First-principles data

compound & system & theory & internuclear distance of the oxygen-silicon bond [Å] \\
\hline
(0001)-oriented crystalline SiO$_2$ (α-quartz) with 9.7 geminal surface hydroxyls per nm² & surface O atom (bonded to 2 Si; 1.5 Å below the surface's top heavy atom; one of 7 alike) & r2SCAN+rVV10 & 1.62 \\